First-principles data

1. K₂Se₃(110)/PbSe(111) interface: r2SCAN+rVV10 with HSE06 band edges (remark: this method missed its lab check) conduction band offset Ec(K₂Se₃) − Ec(PbSe) 0.41 eV
2. monoclinic Ca₈CuAu₂ (Cm), 197Au Mössbauer effect: r²SCAN quadrupolar splitting for Au -1.60 mm/s, principal EFG component Vzz at the Au site -14.8 ×10²¹ V/m², Au quadrupolar asymmetry parameter ηQ 0.32
3. monoclinic Li₂TiVO₄ (P2/m): r2SCAN+U shifted to the HSE06 gap coefficient of direct absorption for 589 nm light 44 per μm
4. monoclinic Y₂MnGe₂ (C2/m): r2SCAN + spin-orbit coupling magneto-crystalline anisotropy energy density K_MCA 0.0033 MJ/m³, magneto-crystalline anisotropy energy E_MCA 0.0022 meV per magnetic atom
5. Ca4RhSn (C2/c): r²SCAN ΔE_hull 36 meV/atom, crystal binding energy relative to isolated atoms 3.36 eV per atom, electronic density of states at the Fermi level N(EF) 0.40 per eV per atom, unrenormalised electronic heat capacity coefficient 5.64 mJ/(mol K²)
6. tetragonal BiOI (P4/nmm): HSE06 + spin-orbit coupling carrier concentration n = p in the undoped material at 900 K 1.7e+15 cm^-3
7. La2IrPd3Ge4 (P-4m2): r²SCAN magnitude of the Ir quadrupole coupling constant 174 MHz, highest Ir NQR frequency 87.0 MHz
8. orthorhombic Zr₃O₃N₂ (Cmcm), Nb_{Zr} center, site 8f at 0 0.14 0.56: r2SCAN with HSE06 band edges (remark: further charges may be stable) 0–0 transition energy for hole capture starting from charge state 0 3.36 eV, Franck–Condon shift for hole capture at charge 0 0.62 eV, average phonon energy ⟨ħω⟩ for hole trapping at a defect of charge 0 83 meV, lower bound on the electron–phonon coupling strength (Huang–Rhys S) for hole capture at defect charge 0 7.4, classical hole capture barrier from the configuration coordinate diagram (initial charge 0) 3.02 eV, photoluminescence peak energy for radiative recombination of a valence-band hole with the defect in charge state 0 2.74 eV
9. TeS (P1), electrons: HSE06 + spin-orbit coupling maximum PF/τ at 600 K with a Seebeck coefficient of at least 100 μV/K in magnitude 19 ×10¹⁰ W/(m K² s)
10. hexagonal Ca₂AgAuP₂ (P-6m2): r²SCAN principal EFG component Vzz at the Au site 50.0 ×10²¹ V/m², Au quadrupolar asymmetry parameter ηQ 0.00, magnitude of the Au quadrupole coupling constant 661 MHz
11. monoclinic K₃AuSe₁₃ (P2/c): r2SCAN+rVV10 principal EFG component Vzz at the Au site 15.7 ×10²¹ V/m², Au quadrupolar asymmetry parameter ηQ 0.12, magnitude of the Au quadrupole coupling constant 208 MHz, highest Au NQR frequency 104 MHz
12. V2Pd3Pt (Pmm2): r²SCAN principal EFG component Vzz at the Pt site 11.4 ×10²¹ V/m², Pt quadrupolar asymmetry parameter ηQ 0.23
13. tetragonal MgPt₄Zn₂Ge (P4/mmm): r²SCAN principal EFG component Vzz at the Pt site 13.4 ×10²¹ V/m², Pt quadrupolar asymmetry parameter ηQ 0.73
14. triclinic C₁₆H₂₀Gd₂O₂₀S₂ (P-1): r2SCAN + spin-orbit coupling magneto-crystalline anisotropy energy density K_MCA 0.048 MJ/m³, magneto-crystalline anisotropy energy E_MCA 0.088 meV per magnetic atom
15. monoclinic MgZnTe₂ (Cm): r2SCAN+rVV10 one-dimensional r.m.s. amplitude of vibration of magnesium atoms at 0 K 0.063 Å, one-dimensional r.m.s. amplitude of vibration of zinc atoms at 0 K 0.052 Å, one-dimensional r.m.s. amplitude of vibration of tellurium atoms at 0 K 0.042 Å
16. Cu2CdSnSe3S (Cm): r²SCAN one-dimensional r.m.s. amplitude of vibration of copper atoms at 298 K 0.141 Å, one-dimensional r.m.s. amplitude of vibration of cadmium atoms at 298 K 0.130 Å, one-dimensional r.m.s. amplitude of vibration of tin atoms at 298 K 0.101 Å, one-dimensional r.m.s. amplitude of vibration of selenium atoms at 298 K 0.108 Å, one-dimensional r.m.s. amplitude of vibration of sulfur atoms at 298 K 0.107 Å
17. orthorhombic Y₂In (Pnma): r²SCAN principal EFG component Vzz at the In site -5.82 ×10²¹ V/m², In quadrupolar asymmetry parameter ηQ 0.82, magnitude of the In quadrupole coupling constant 109 MHz, highest In NQR frequency 17.1 MHz
18. trigonal AgAsTeO₆ (P-31c), As_{Te} center, in equilibrium with the phases into which the crystal would decompose: r2SCAN with HSE06 band edges (remark: further charges may be stable) formation energy in the 0 charge state with the Fermi level at the valence band maximum 0.94 eV, formation energy in the -1 charge state with the Fermi level at the valence band maximum 1.61 eV
19. monoclinic Sm₅DyN₆ (C2/m): r²SCAN ΔEf -1.77 eV per atom
20. tetragonal Fe₂Pt₉Cu (P4/mmm): r2SCAN + spin-orbit coupling magneto-crystalline anisotropy energy density K_MCA -1.19 MJ/m³, magneto-crystalline anisotropy energy E_MCA -0.65 meV per magnetic atom
21. Pt(100)/BiOBr monolayer contact: r2SCAN+rVV10 with HSE06 band edges (remark: this method failed a lab check: a barrier's change between two contacts, against spectra) n-type SBH -0.269 eV
22. monoclinic Nb₄MnRu₅ (C2/m): r2SCAN + spin-orbit coupling Mn orbital magnetic moment (spin quantization axis along [0.78 0 1]) 0.022 μ_B, orbital magnetic moment of manganese with spins along the b axis 0.022 μ_B
23. tetragonal NiCu₆Au (P4/mmm): r²SCAN magnitude of the Au quadrupole coupling constant 21.8 MHz, highest Au NQR frequency 10.9 MHz
24. GaAs/GaP0.5625Sb0.4375 on GaAs(110): HSE06 + spin-orbit coupling (remark: the electron barrier from the first layer into the second and hole barrier from the first layer into the second missed their lab checks) conduction band offset Ec(GaP₀.₅₆₂₅Sb₀.₄₃₇₅) − Ec(GaAs) 0.292 eV
25. eta-carbide W₆Fe₆C: r²SCAN lowest plasmon energy ħω_pl 22.70 eV
26. CaCo2GeP (I4mm): r2SCAN + spin-orbit coupling orbital magnetic moment of cobalt with spins along [1 −1 0] 0.030 μ_B, orbital magnetic moment of cobalt with spins along [110] 0.021 μ_B
27. trigonal BaNbSbO₆ (P-31c), W_{Nb} center: r2SCAN with HSE06 band edges 0–0 transition energy for hole capture starting from charge state 0 3.40 eV, Franck–Condon shift for hole capture at charge 0 0.63 eV, average phonon energy ⟨ħω⟩ for hole trapping at a defect of charge 0 70 meV, lower bound on the electron–phonon coupling strength (Huang–Rhys S) for hole capture at defect charge 0 9.1, classical hole capture barrier from the configuration coordinate diagram (initial charge 0) 3.02 eV, photoluminescence peak energy for radiative recombination of a valence-band hole with the defect in charge state 0 2.77 eV
28. tetragonal Zr₂NiPt₉ (P4/mmm): r²SCAN principal EFG component Vzz at the Ni site -1.03 ×10²¹ V/m², Ni quadrupolar asymmetry parameter ηQ 0.15
29. orthorhombic CdGeAsP (I2₁2₁2₁), Gd_{Cd} center, in the growth that favours it most: r2SCAN with HSE06 band edges formation energy in the +1 charge state with the Fermi level at the valence band maximum 1.27 eV
30. pyrochlore Lu₂Ru₂O₇, neutral V_{Ru} center, Ru-rich: r²SCAN (remark: ends as Lu on Ru's site beside a vacancy of Lu) ΔM_net 2 μ_B
31. glassy TaO (atomic ratio Ta:O = 28.6:71.4), Niᵢ center: HSE06 (remark: this method failed its lab check; a learned potential made the glass; the carrier often lies away from the defect) σ[ε(+4/+3)] over sites, level referenced to the VBM 0.43 eV, σ[ε(+4/+2)] over sites, level referenced to the VBM 0.17 eV
32. orthorhombic Cs₂CeAsS₃Cl₂ (Pnma): r2SCAN+rVV10 mean Cs Bader volume 37.0 Å³, mean Ce Bader volume 19.9 Å³, mean As Bader volume 23.8 Å³, mean S Bader volume 27.3 Å³, mean Cl Bader volume 35.9 Å³